Simulation summary

Ru/Si-terminated CsCl-type RuSi(110) precovered with 12.3 O per nm², with SiHCl₂ adsorbed (0.97 nm² cell) was studied in optB88-vdW//rev-vdW-DF2 (remark: the same calculation in rev-vdW-DF2 missed its lab check on clean surfaces; the surface itself rearranges; the layer rearranges into a lower form than its reference; the search may have missed a lower arrangement of the layer; may include a further rebuilding of the surface), where its formation energy (against HCl(g), SiH4(g) and H2(g)) equals -1.82 eV and its change in adsorption energy from the clean surface (positive if weaker) equals 1.23 eV.

Within HSE06, an interstitial H atom near the interface of a Si₃N₄ layer on Si(001) (1.5 Å into the amorphous Si3N4 from interface 2, bonded to 1 N at charge +1, bonded to 1 Si at charge -1, Fermi level at the VBM of Si, against H2 molecules) (remark: one site in one model; its depth differs with its charge; not checked against measurements) is found to have a formation energy (charge -1) of 1.46 eV.

Within r2SCAN, an interstitial H atom near the interface of a GeO₂ layer on Ge(110) (4.8 Å into the amorphous GeO2 from interface 2, bonded to 1 O at charge +1, bonded to 1 O at charge -1, Fermi level at the VBM of Ge, against H2 molecules) (remark: one site in one model; the H stays a proton, with its electrons on the stack's own atoms; its depth differs with its charge; not checked against measurements) is found to have a formation energy (charge -1) of 1.39 eV.

CH adsorbed on the Al(CH₃)-precovered (5.9 nm⁻²), Al/Rh-terminated RhAl(110) surface (1.01 nm² cell) was studied in rev-vdW-DF2 (remark: this method missed its lab check on clean surfaces; an adsorbed state may be short-lived), where its formation energy (against CH4(g) and H2(g)) equals 2.54 eV and its change in adsorption energy from the clean surface (positive if weaker) equals 0.78 eV.

Within r2SCAN, a vacant Si site near the SiO₂/Si(001) interface (structural model 3) (4.9 Å into the Si from interface 1, at a site bonded to 4 Si, Fermi level at the VBM of Si, against Si) (remark: one site in one model; a nearby site is lower; a lower state of another sort isn't counted; not checked against measurements) is found to have a formation energy (charge -1) of 4.25 eV.

interstitial oxygen in amorphous indium zinc oxide (In:Zn = 1:3) (at a site where it rests at charge 0 as a peroxide ion, with O bonded to Zn at 1.94 Å, Zn at 2.08 Å, Zn at 2.15 Å, and O bonded to Zn at 1.99 Å, Zn at 2.14 Å, Zn at 2.29 Å, Fermi level at the conduction band minimum, against ½O2) was studied in HISS (remark: a learned potential made the glass; not checked against measurements, and a related check on crystals missed; one site in one model; includes a lasting rearrangement of the glass), where its formation energy (charge -2) equals -1.27 eV.

Within HISS, interstitial O in amorphous In-Ga-Zn oxide (In:Ga:Zn = 1:4:1) (at a site where it rests at charge 0 as a peroxide ion, with O bonded to Ga at 1.92 Å, Ga at 1.95 Å, and O bonded to Ga at 2.03 Å, Zn at 2.06 Å, Fermi level at the conduction band minimum, against ½O2) (remark: a learned potential made the glass; not checked against measurements, and a related check on crystals missed; one site in one model; includes a lasting rearrangement of the glass) is found to have a formation energy (charge -2) of -2.64 eV.

Within RPBE//rev-vdW-DF2, a CoCl adsorbate on Si-terminated CoSi₂(111) bearing 9.0 Cl atoms nm⁻² (1.12 nm² cell) (remark: the same calculation in rev-vdW-DF2 missed its lab check on clean surfaces; the surface itself rearranges; the layer rearranges into a higher form than its reference, and a lower one may exist; may include a further rebuilding of the surface) is found to have a formation energy (against Co(s), HCl(g) and H2(g)) of 1.54 eV and a change in adsorption energy from the clean surface (positive if weaker) of 2.49 eV.